Relaxed structures from a DFT study of these cases:
- a Ga vacancy with added H near the interface of amorphous SiO2 on β-Ga2O3(-201)
- a Ga vacancy near the interface of amorphous SiO2 on β-Ga2O3(-201)

They can include metastable forms and reference structures, such as a clean host or a free molecule. Learned potentials proposed many of the starting structures, and made any amorphous part.

A periodic cell (Ga59O156Si33, charge +3), relaxed in r2SCAN:
248
Lattice="10.5862 0 0 0.3246 10.5813 0 0 0 27.0751" pbc="T T T"
Ga 4.113 6.836 0.318
Ga 8.009 0.599 0.376
Ga 10.283 2.896 0.626
Ga 1.773 4.772 0.685
O 9.785 1.125 0.865
O 3.529 5.165 0.879
O 5.836 7.169 0.923
O 8.066 9.405 0.919
O 1.439 3.045 1.148
O 8.997 6.537 1.073
O 2.078 0.355 1.23
Ga 6.39 8.844 1.298
O 10.785 8.887 1.281
O 6.95 1.659 1.423
O 3.044 7.998 1.391
O 4.135 2.402 1.525
O 6.306 4.492 1.513
O 5.148 10.12 1.514
O 9.091 3.865 1.587
O 0.865 5.973 1.722
Ga 0.164 0.088 2.281
Ga 7.478 3.241 2.334
Ga 4.546 4.134 2.257
Ga 9.055 8.464 2.28
Ga 5.343 1.197 2.362
Ga 2.454 2.094 2.428
Ga 6.61 6.144 2.376
Ga 1.475 7.568 2.444
Ga 3.535 9.613 2.401
Ga 9.714 5.462 2.559
O 7.218 7.998 2.987
O 0.8 1.525 3.345
O 1.737 9.33 3.337
O 9.549 10.054 3.277
O 2.999 3.681 3.429
O 5.095 5.688 3.423
O 10.071 7.29 3.425
O 3.515 0.765 3.451
O 5.8 2.889 3.466
O 7.969 5.303 3.474
O 6.382 0.107 3.647
O 8.547 2.288 3.67
O 4.545 8.548 3.678
O 0.149 4.383 3.764
O 2.333 6.55 3.816
Ga 8.059 0.603 4.172
Ga 10.245 2.686 4.238
Ga 1.857 4.828 4.267
Ga 4.061 6.894 4.304
Ga 6.208 9.043 4.256
Ga 1.58 9.444 5.228
Ga 3.406 0.965 5.298
Ga 5.601 3.115 5.282
Ga 7.796 5.221 5.327
Ga 9.973 7.33 5.293
O 5.093 1.434 5.855
O 7.289 3.551 5.891
O 9.479 5.671 5.91
O 1.07 7.79 5.863
O 3.252 9.863 5.867
O 0.081 0.06 6.006
O 7.909 0.73 6.042
O 2.25 2.18 6.046
O 8.752 8.51 5.987
O 10.083 2.825 6.106
O 4.45 4.29 6.098
O 1.706 4.952 6.129
O 6.598 6.413 6.056
O 6.033 9.162 6.082
O 3.893 7.056 6.15
Ga 6.119 0.374 7.039
Ga 9.428 10.058 7.003
Ga 0.7 1.594 7.082
Ga 8.315 2.48 7.133
Ga 2.893 3.695 7.113
Ga 2.101 6.685 7.125
Ga 7.24 7.902 7.096
Ga 4.281 8.81 7.145
Ga 10.494 4.585 7.15
Ga 5.075 5.812 7.157
O 7.655 9.687 7.993
O 9.494 1.208 8.14
O 1.123 3.328 8.135
O 0.535 6.127 8.134
O 2.712 8.232 8.123
O 4.924 10.368 8.143
O 6.766 1.846 8.168
O 8.929 4.01 8.175
O 3.321 5.456 8.173
O 5.512 7.594 8.183
O 1.726 0.521 8.289
O 3.921 2.62 8.333
O 10.402 8.988 8.259
O 6.098 4.75 8.38
O 8.216 6.873 8.416
Ga 1.516 9.43 8.799
Ga 3.398 0.956 8.93
Ga 5.602 3.065 8.925
Ga 9.938 7.311 8.887
Ga 7.775 5.181 9.036
Ga 7.422 9.895 9.754
Ga 9.328 1.319 10.011
Ga 1.01 3.413 9.994
Ga 3.212 5.587 10.03
Ga 5.41 7.769 10.059
O 9.075 10.205 10.547
O 0.429 1.767 10.576
O 2.681 3.909 10.579
O 4.898 6.095 10.642
O 1.366 9.491 10.642
O 9.944 7.423 10.711
O 4.175 8.963 10.709
O 3.155 1.155 10.755
O 5.476 3.19 10.783
O 10.385 4.564 10.776
O 2.03 6.766 10.789
O 6.978 8.422 10.753
O 6.051 0.325 10.931
O 7.567 5.066 10.876
O 8.192 2.401 10.989
Ga 10.307 9.091 11.506
Ga 5.874 4.857 11.71
Ga 0.41 6.149 11.692
Ga 2.644 8.368 11.66
Ga 8.865 3.994 11.803
Ga 1.403 0.748 11.896
Ga 6.514 1.949 11.947
Ga 3.58 2.88 11.945
Ga 4.516 10.554 11.935
Ga 7.141 9.663 12.368
O 10.341 0.047 12.634
O 4.771 1.64 12.731
O 2.844 10.018 12.678
O 4.301 4.493 12.795
O 0.604 7.881 12.846
O 1.964 2.319 12.894
O 1.462 5.107 12.94
O 9.359 5.553 12.923
O 6.413 6.816 13.034
O 3.502 7.319 13.027
O 7.475 0.692 13.106
O 6.89 3.658 13.124
O 8.318 8.405 13.13
O 5.543 9.539 13.234
O 9.701 2.885 13.265
Ga 9.179 1.135 13.486
Ga 3.098 5.636 13.563
Ga 0.806 3.524 13.683
O 7.519 7.374 13.799
Ga 5.003 7.94 13.812
Si 8.742 6.123 14.265
Si 0.498 7.893 14.47
Si 6.895 3.785 14.773
O 1.596 6.871 15.049
O 9.694 7.171 15.021
O 0.799 9.379 14.983
O 7.833 5.106 15.093
O 7.547 2.438 15.401
O 0.656 4.232 15.373
O 4.882 7.282 15.45
O 9.281 0.531 15.465
O 5.462 3.996 15.492
O 3.11 5.176 15.592
Si 1.463 5.497 15.927
Si 0.481 10.479 16.111
O 1.164 1.148 16.287
Si 8.054 1.261 16.378
O 3.185 2.824 16.371
Si 4.134 4.12 16.395
Si 4.866 8.059 16.836
O 3.917 9.396 16.84
O 6.882 0.31 16.915
O 6.41 8.465 17.167
Si 2.126 2.027 17.299
O 0.925 5.909 17.361
O 0.362 9.645 17.462
O 8.926 1.756 17.621
O 4.418 4.6 17.913
O 4.229 7.163 18.03
Si 6.76 9.773 18.048
O 3.08 1.107 18.191
O 8.074 4.125 18.167
O 1.292 2.968 18.315
Si 3.804 10.145 18.295
Si 10.738 6.273 18.75
O 9.117 6.413 18.682
Si 8.461 2.711 18.84
Si 4.838 5.904 18.831
O 6.442 6.095 18.794
O 5.355 10.108 18.841
Si 0.935 9.249 18.944
Si 7.878 5.449 19.092
O 2.525 9.513 19.09
O 7.996 9.508 19.054
O 0.723 7.685 19.236
O 7.111 2.12 19.515
Si 0.626 3.457 19.729
O 0.529 5.07 19.744
O 9.726 2.812 19.83
O 10.524 10.112 19.892
O 4.274 5.886 20.343
Si 8.98 9.778 20.324
O 7.884 4.966 20.633
Si 6.918 1.545 21.033
O 1.434 3.053 21.044
O 8.039 0.407 21.174
O 5.428 0.942 21.214
O 9.099 8.515 21.331
O 3.282 10.303 21.725
O 7.305 2.733 22.047
Si 7.282 4.349 22.012
Si 4.371 5.587 21.954
Si 4.126 0.816 22.162
O 5.722 4.731 22.173
O 3.512 2.284 22.309
Si 2.312 3.343 22.37
O 3.013 4.799 22.369
O 0.883 8.782 22.553
Si 9.828 8.627 22.782
Si 2.148 9.787 22.829
O 4.507 6.879 22.941
O 8.247 4.909 23.173
O 1.167 0.582 23.34
O 9.268 9.971 23.517
O 4.649 0.419 23.644
O 9.336 7.319 23.604
O 1.393 3.119 23.717
O 3.065 9.198 24.025
Si 8.267 6.205 24.133
O 6.734 6.656 24.268
Si 0.866 1.742 24.394
Si 5.212 7.154 24.402
O 9.871 1.611 24.739
Si 4.399 9.896 24.654
O 5.474 8.721 24.8
Si 8.975 0.234 24.887
O 8.702 5.778 25.622
O 4.274 6.605 25.598
O 7.648 0.692 25.669
O 1.589 1.464 25.846
O 9.932 9.723 25.94
O 4.056 10.567 26.095
O 0.238 7.23 26.318
O 1.817 9.382 26.347
Si 2.232 0.207 26.658
O 10.724 4.637 26.722
Si 0.38 8.784 26.695
Si 9.787 6.041 26.758

A periodic cell (Ga59O156Si33, net moment 1 μB), relaxed in r2SCAN:
248
Lattice="10.5862 0 0 0.3246 10.5813 0 0 0 27.0751" pbc="T T T"
Ga 4.094 6.841 0.314
Ga 7.988 0.599 0.383
Ga 10.256 2.897 0.656
Ga 1.756 4.767 0.703
O 9.776 1.113 0.848
O 3.509 5.169 0.852
O 5.819 7.178 0.913
O 8.043 9.398 0.899
O 1.419 3.033 1.131
O 8.968 6.552 1.066
O 2.066 0.336 1.23
Ga 6.371 8.843 1.334
O 10.762 8.895 1.271
O 6.932 1.645 1.419
O 3.027 8.004 1.389
O 4.108 2.382 1.484
O 6.288 4.48 1.471
O 5.127 10.114 1.528
O 9.062 3.869 1.586
O 0.827 5.981 1.7
Ga 4.551 4.09 2.227
Ga 0.144 0.08 2.289
Ga 5.307 1.214 2.349
Ga 7.434 3.239 2.317
Ga 6.577 6.109 2.343
Ga 9.031 8.455 2.273
Ga 2.468 2.095 2.416
Ga 1.475 7.548 2.443
Ga 3.519 9.609 2.427
Ga 9.686 5.465 2.553
O 7.197 7.998 2.985
O 0.781 1.526 3.321
O 1.703 9.316 3.336
O 9.516 10.05 3.268
O 2.973 3.681 3.406
O 5.076 5.678 3.404
O 10.038 7.287 3.427
O 3.481 0.743 3.468
O 5.771 2.871 3.465
O 7.947 5.313 3.464
O 6.357 0.096 3.643
O 8.524 2.274 3.659
O 4.532 8.535 3.684
O 10.707 4.384 3.753
O 2.318 6.533 3.797
Ga 8.025 0.601 4.178
Ga 10.219 2.681 4.21
Ga 1.839 4.817 4.247
Ga 4.041 6.87 4.283
Ga 6.189 9.042 4.27
Ga 1.532 9.424 5.232
Ga 3.395 0.932 5.313
Ga 5.572 3.073 5.273
Ga 7.757 5.213 5.307
Ga 9.93 7.319 5.295
O 5.08 1.397 5.883
O 7.262 3.54 5.868
O 9.433 5.663 5.921
O 1.024 7.77 5.856
O 3.207 9.833 5.859
O 0.031 0.047 5.991
O 6.575 6.408 6.045
O 8.704 8.495 6.001
O 7.871 0.704 6.055
O 2.231 2.151 6.052
O 10.065 2.812 6.079
O 4.418 4.256 6.08
O 1.667 4.92 6.106
O 3.845 7.024 6.124
O 5.999 9.154 6.094
Ga 9.377 10.04 7.024
Ga 6.08 0.35 7.132
Ga 0.677 1.569 7.069
Ga 8.278 2.465 7.091
Ga 2.868 3.669 7.112
Ga 10.481 4.548 7.12
Ga 5.039 5.776 7.119
Ga 2.068 6.662 7.099
Ga 7.181 7.916 7.103
Ga 4.221 8.789 7.136
O 9.473 1.214 8.094
O 1.083 3.309 8.139
O 3.261 5.411 8.142
O 0.506 6.089 8.111
O 5.437 7.532 8.118
O 2.675 8.192 8.123
O 7.601 9.659 8.083
O 4.845 10.34 8.134
O 6.759 1.859 8.177
O 8.919 3.974 8.16
O 10.399 8.953 8.212
O 1.686 0.492 8.285
O 3.897 2.6 8.34
O 6.086 4.712 8.326
O 8.177 6.859 8.437
Ga 1.495 9.398 8.825
Ga 3.353 0.944 8.948
Ga 5.571 3.052 8.945
Ga 9.942 7.288 8.871
Ga 7.753 5.124 9.012
Ga 9.331 1.319 9.942
Ga 0.933 3.414 10.018
Ga 3.113 5.495 10.005
Ga 5.314 7.577 9.99
Ga 7.461 9.723 9.951
O 7.12 7.917 10.31
O 9.189 10.175 10.365
O 4.838 5.886 10.499
O 0.408 1.751 10.558
O 2.622 3.828 10.583
O 10.032 7.415 10.659
O 1.402 9.462 10.659
O 3.162 1.086 10.768
O 5.496 3.079 10.802
O 10.332 4.574 10.844
O 7.523 4.879 10.805
O 4.275 8.814 10.784
O 6.032 0.189 10.932
O 2.056 6.715 10.853
O 8.288 2.181 11.28
Ga 10.309 9.091 11.541
Ga 0.381 6.173 11.731
Ga 2.685 8.326 11.744
Ga 5.83 4.772 11.755
Ga 1.477 0.669 11.878
Ga 6.422 1.773 11.972
Ga 3.563 2.743 11.953
Ga 8.797 4.163 11.965
Ga 4.632 10.417 11.978
O 8.542 8.925 12.274
O 10.372 0.123 12.602
O 6.036 6.508 12.577
O 2.917 9.968 12.688
O 4.758 1.534 12.788
O 4.218 4.351 12.785
O 0.688 7.907 12.847
Ga 9.121 1.363 12.927
O 1.933 2.274 12.899
O 9.176 5.842 12.904
O 1.398 5.122 12.999
O 3.545 7.281 13.116
O 6.939 3.69 13.159
O 9.687 3.061 13.309
O 7.455 0.782 13.427
O 5.574 9.428 13.356
Ga 3.095 5.588 13.493
Ga 7.359 9.574 13.488
Ga 0.839 3.5 13.72
Ga 5.238 7.686 13.796
O 7.384 7.736 14.125
Si 8.504 6.526 14.227
Si 0.546 7.952 14.474
Si 6.979 3.905 14.804
O 9.69 7.379 14.968
O 0.907 9.439 14.958
O 7.8 5.299 15.059
O 1.569 6.886 15.103
O 0.736 4.168 15.433
O 7.669 2.618 15.525
O 5.502 4.034 15.494
O 4.903 7.221 15.498
O 9.294 0.467 15.598
O 3.127 5.189 15.591
Si 1.482 5.492 15.926
Si 0.511 10.501 16.099
O 1.183 1.19 16.31
Si 8.132 1.331 16.374
O 3.246 2.856 16.439
Si 4.176 4.17 16.386
Si 4.902 8.091 16.811
O 3.956 9.434 16.831
O 6.889 0.414 16.881
O 6.444 8.546 17.127
Si 2.142 2.06 17.312
O 0.95 5.882 17.382
O 0.504 9.615 17.442
O 8.932 1.774 17.7
O 4.47 4.678 17.903
Si 6.796 9.86 17.997
O 4.288 7.255 18.072
O 3.065 1.118 18.223
O 8.089 4.181 18.186
Si 3.845 10.171 18.287
O 1.305 2.987 18.351
O 9.163 6.454 18.719
Si 4.882 5.968 18.828
O 6.486 6.173 18.821
Si 0.199 6.287 18.758
O 5.403 10.18 18.822
Si 8.453 2.763 18.863
Si 1.022 9.246 18.928
O 8.04 9.585 19.007
Si 7.91 5.502 19.11
O 2.61 9.497 19.123
O 0.793 7.687 19.254
O 7.086 2.212 19.552
Si 0.626 3.483 19.747
O 0.557 5.098 19.78
O 9.713 2.876 19.866
O 10.593 10.121 19.858
O 4.311 5.91 20.341
Si 9.038 9.831 20.27
O 7.898 5.007 20.65
O 8.132 0.483 21.116
Si 6.959 1.577 21.05
O 1.407 3.069 21.076
O 5.506 0.905 21.285
O 9.115 8.58 21.301
O 3.325 10.309 21.728
Si 4.395 5.608 21.949
Si 7.305 4.376 22.025
O 7.338 2.758 22.08
Si 4.153 0.837 22.172
O 3.556 2.319 22.196
O 5.74 4.741 22.179
Si 2.344 3.354 22.357
O 3.034 4.816 22.353
O 0.893 8.812 22.542
Si 9.83 8.679 22.763
Si 2.171 9.803 22.821
O 4.517 6.899 22.926
O 8.275 4.94 23.178
O 1.194 0.609 23.301
O 9.283 10.028 23.495
O 9.321 7.37 23.573
O 4.575 0.52 23.699
O 1.476 3.116 23.732
O 3.071 9.211 24.023
Si 8.272 6.244 24.134
O 6.733 6.659 24.253
Si 0.925 1.74 24.401
Si 5.22 7.192 24.393
O 5.527 8.771 24.68
Si 4.409 9.909 24.656
O 9.932 1.617 24.751
Si 9.001 0.257 24.894
O 8.717 5.824 25.613
O 4.279 6.673 25.585
O 7.68 0.734 25.662
O 1.672 1.438 25.823
O 9.927 9.702 25.907
O 4.082 10.49 26.132
O 0.24 7.233 26.317
O 1.805 9.383 26.332
Si 2.258 0.178 26.675
O 10.703 4.637 26.719
Si 0.373 8.786 26.696
Si 9.787 6.049 26.777

A periodic cell (Ga59O156Si33, net moment 1 μB), relaxed in r2SCAN:
248
Lattice="10.5862 0 0 0.3246 10.5813 0 0 0 27.0751" pbc="T T T"
Ga 4.125 6.853 0.316
Ga 8.02 0.599 0.388
Ga 10.289 2.898 0.652
Ga 1.786 4.773 0.694
O 9.809 1.114 0.845
O 3.542 5.174 0.84
O 5.851 7.181 0.916
O 8.075 9.399 0.905
O 1.458 3.033 1.11
O 8.991 6.541 1.062
O 2.095 0.331 1.227
Ga 6.404 8.845 1.347
O 10.787 8.889 1.274
O 6.967 1.644 1.427
O 3.064 8.009 1.399
O 4.145 2.381 1.482
O 6.32 4.48 1.472
O 5.161 10.116 1.535
O 9.098 3.866 1.589
O 0.866 5.987 1.697
Ga 4.583 4.093 2.223
Ga 0.183 0.081 2.284
Ga 7.467 3.243 2.32
Ga 6.611 6.109 2.342
Ga 9.065 8.463 2.282
Ga 5.341 1.215 2.355
Ga 2.502 2.098 2.406
Ga 1.513 7.549 2.449
Ga 3.557 9.608 2.436
Ga 9.723 5.47 2.549
O 7.233 8 2.992
O 0.818 1.534 3.308
O 1.741 9.319 3.339
O 9.553 10.06 3.267
O 3.009 3.684 3.398
O 5.111 5.679 3.408
O 10.079 7.293 3.423
O 3.516 0.744 3.468
O 5.804 2.871 3.469
O 7.981 5.319 3.462
O 6.39 0.093 3.651
O 8.557 2.283 3.661
O 0.17 4.389 3.737
O 4.572 8.537 3.699
O 2.364 6.541 3.805
Ga 8.059 0.608 4.172
Ga 10.257 2.692 4.194
Ga 1.883 4.823 4.246
Ga 4.086 6.871 4.301
Ga 6.231 9.038 4.287
Ga 1.58 9.422 5.235
Ga 3.443 0.924 5.313
Ga 5.61 3.078 5.276
Ga 7.79 5.233 5.307
Ga 9.974 7.326 5.293
O 5.12 1.401 5.893
O 7.297 3.558 5.869
O 9.485 5.657 5.885
O 1.07 7.771 5.861
O 3.251 9.831 5.876
O 0.075 0.053 5.974
O 7.905 0.721 6.048
O 6.597 6.417 6.049
O 8.745 8.507 5.988
O 2.286 2.144 6.058
O 10.117 2.828 6.06
O 4.46 4.257 6.091
O 1.73 4.924 6.105
O 6.037 9.151 6.112
O 3.896 7.029 6.151
Ga 0.717 1.572 7.046
Ga 9.417 10.051 7.01
Ga 6.127 0.358 7.136
Ga 8.315 2.479 7.075
Ga 2.92 3.667 7.115
Ga 10.521 4.555 7.1
Ga 5.085 5.775 7.142
Ga 2.118 6.661 7.112
Ga 7.234 7.914 7.127
Ga 4.274 8.784 7.158
O 9.523 1.234 8.05
O 1.144 3.317 8.118
O 0.558 6.083 8.092
O 2.716 8.196 8.142
O 7.652 9.678 8.073
O 4.891 10.34 8.15
O 6.804 1.873 8.193
O 8.962 3.965 8.157
O 3.331 5.412 8.171
O 5.502 7.551 8.18
O 10.445 8.968 8.201
O 1.711 0.498 8.293
O 8.258 6.807 8.33
O 3.939 2.594 8.372
O 6.101 4.714 8.358
Ga 9.965 7.285 8.806
Ga 1.53 9.401 8.831
Ga 3.384 0.935 8.938
Ga 5.614 3.05 9.001
Ga 7.787 5.143 8.985
Ga 9.34 1.376 9.88
Ga 7.494 9.813 9.938
Ga 1.007 3.461 9.976
Ga 3.246 5.495 10.035
Ga 5.435 7.672 10.061
O 9.216 10.262 10.352
O 0.422 1.808 10.513
O 7.147 8.123 10.511
O 2.693 3.83 10.595
O 4.909 6.014 10.65
O 10.091 7.439 10.587
O 1.44 9.483 10.692
O 6.037 0.351 10.84
O 3.147 1.022 10.782
O 10.371 4.583 10.773
O 7.53 4.883 10.78
O 2.069 6.661 10.813
O 4.225 8.863 10.78
O 5.468 3.154 10.856
O 8.315 2.235 11.236
Ga 10.224 9.109 11.497
Ga 0.343 6.172 11.704
Ga 2.653 8.227 11.675
Ga 1.42 0.76 11.789
Ga 8.851 4.129 11.864
Ga 5.915 4.901 11.861
Ga 4.768 10.432 11.858
Ga 6.423 1.873 12.019
Ga 3.618 2.793 11.988
O 8.596 8.614 12.367
O 10.386 0.127 12.58
O 2.927 9.986 12.634
O 4.743 1.504 12.797
O 4.248 4.415 12.833
O 9.148 5.771 12.806
O 0.719 7.899 12.782
Ga 9.117 1.363 12.864
O 1.95 2.277 12.879
O 1.385 5.113 12.976
O 6.553 6.378 13.039
O 3.568 7.269 13.079
O 6.871 3.571 13.161
O 5.656 9.315 13.187
O 7.471 0.74 13.344
O 9.693 3.043 13.268
Ga 7.441 9.528 13.424
Ga 3.057 5.594 13.526
Ga 0.825 3.492 13.701
Ga 5.277 7.594 13.705
Si 8.125 6.468 13.932
Si 0.394 7.915 14.384
O 7.518 7.989 14.605
O 9.499 7.304 14.726
Si 6.918 3.858 14.804
O 0.772 9.388 14.913
O 7.763 5.232 15.001
O 1.373 6.84 15.073
O 0.711 4.106 15.428
O 4.911 7.261 15.437
O 7.586 2.56 15.528
O 5.432 4.004 15.495
O 9.199 0.409 15.608
O 3.06 5.227 15.596
Si 1.389 5.461 15.919
Si 0.421 10.45 16.081
O 1.103 1.139 16.274
Si 8.054 1.287 16.389
O 3.14 2.856 16.386
Si 4.098 4.152 16.372
Si 4.874 8.07 16.792
O 3.923 9.412 16.815
O 6.809 0.386 16.913
O 6.389 8.504 17.206
Si 2.057 2.034 17.268
O 0.872 5.851 17.375
O 0.458 9.551 17.412
O 8.876 1.734 17.701
O 4.385 4.625 17.901
O 4.219 7.192 18.005
Si 6.729 9.838 18.037
O 3.005 1.1 18.162
O 8.056 4.148 18.178
O 1.23 2.948 18.328
Si 3.789 10.156 18.266
O 9.1 6.442 18.712
Si 4.817 5.929 18.801
O 6.423 6.116 18.789
Si 10.719 6.262 18.755
O 5.328 10.175 18.842
Si 8.407 2.731 18.863
Si 0.973 9.21 18.909
O 7.974 9.582 19.049
Si 7.856 5.473 19.09
O 2.558 9.478 19.099
O 0.747 7.654 19.249
O 7.043 2.188 19.564
Si 0.571 3.452 19.734
O 0.492 5.066 19.765
O 10.552 10.1 19.828
O 9.664 2.838 19.868
O 4.268 5.905 20.323
Si 9.007 9.823 20.282
O 7.858 4.992 20.635
O 8.14 0.489 21.133
Si 6.946 1.558 21.068
O 1.363 3.057 21.062
O 5.514 0.849 21.313
O 9.096 8.573 21.311
O 3.321 10.273 21.716
Si 4.368 5.598 21.931
Si 7.278 4.367 22.017
O 3.542 2.305 22.095
O 7.309 2.75 22.089
Si 4.132 0.821 22.155
O 5.712 4.732 22.163
Si 2.331 3.333 22.321
O 3.011 4.799 22.332
O 0.885 8.787 22.53
Si 9.824 8.665 22.766
Si 2.164 9.777 22.81
O 4.498 6.884 22.913
O 8.255 4.934 23.163
O 1.184 0.588 23.275
O 9.29 10.016 23.504
O 9.316 7.355 23.574
O 4.495 0.566 23.71
O 1.501 3.084 23.717
O 3.055 9.198 24.023
Si 8.265 6.23 24.13
O 6.726 6.648 24.252
Si 0.947 1.712 24.39
Si 5.22 7.204 24.365
O 5.54 8.792 24.58
Si 4.399 9.905 24.637
O 9.955 1.606 24.754
Si 9.018 0.251 24.899
O 8.72 5.803 25.605
O 4.289 6.728 25.584
O 7.7 0.733 25.668
O 1.709 1.401 25.8
O 9.947 9.701 25.913
O 4.107 10.436 26.139
O 0.24 7.227 26.306
O 1.823 9.358 26.34
Si 2.283 0.15 26.674
O 10.725 4.636 26.714
Si 0.387 8.775 26.699
Si 9.795 6.038 26.766
